## SrNi2Si2 (strontium nickel silicide) (Cmcm)
r2SCAN results
Ni NQCC (absolute value): 10.9 MHz
highest Ni NQR frequency: 5.46 MHz
silicon electric field gradient (Vzz): 4.48 ×10²¹ V/m²
quadrupole asymmetry parameter for silicon: 0.46

## MnCoAs2 (P-3m1)
r2SCAN results
Co NQCC (absolute value): 16.1 MHz
highest Co NQR frequency: 3.44 MHz
arsenic electric field gradient (Vzz): 4.68 ×10²¹ V/m²
quadrupole asymmetry parameter for arsenic: 0.01
As NQCC (absolute value): 35.2 MHz
highest As NQR frequency: 17.6 MHz

## Na3Sc3SnO8 (sodium scandium tin oxide) (R-3m)
r2SCAN results
Sc NQCC (absolute value): 17.2 MHz
highest Sc NQR frequency: 3.68 MHz
tin electric field gradient (Vzz): 5.05 ×10²¹ V/m²
quadrupole asymmetry parameter for tin: 0.00

## BaNi5Sb2 (Immm)
r2SCAN results
Sb NQCC (absolute value): 168 MHz
highest Sb NQR frequency: 49.6 MHz